- dried amorphous SiO2, with strained, exposed Si and 1.4 free OH per nm², surface O atom (bonded to 2 Si, and to Si of the adsorbate; 0.7 Å below the adsorbate-free surface's top heavy atom) beside intact adsorbed Si(nPr)(OMe)3, coverage 0.69 per nm²: HSE06 ΔSCF on r2SCAN+rVV10 geometries (remark: its lab check passed, but had no case like this; one small patch, and a learned potential made the glass; the surface is metastable, as it has a lower form) O 1s core-level binding energy (CLBE, from the surface's pre-adsorption vacuum level, aligned to one measured peak) 538.36 eV, O 1s binding energy shift relative to the substrate peak 0.20 eV
- hydroxylated monoclinic HfO2(-111), with 2.3 terminal OH and 2.3 bridging OH per nm², O atom (bonded to C, and to Hf of the surface) of intact adsorbed MeCHO, coverage 0.76 per nm²: PBEsol ΔSCF on r2SCAN+rVV10 geometries (remark: its lab check passed, but had no case like this; a bond of the surface opens) O 1s core-level binding energy (CLBE, from the surface's pre-adsorption vacuum level, aligned to one measured peak) 535.79 eV, O 1s binding energy shift relative to the substrate peak 0.44 eV